{"formula": "Al-W compound Al₅W", "sg": "P6₃22, no. 182", "case": "Al-W divacancy", "xc": "r2SCAN", "remark": "this method missed its lab check on diffusion in compounds; uses lower magnetic states in which it wasn't relaxed", "effective defect formation energy in the stoichiometric compound at 300 °C [eV]": 3.14}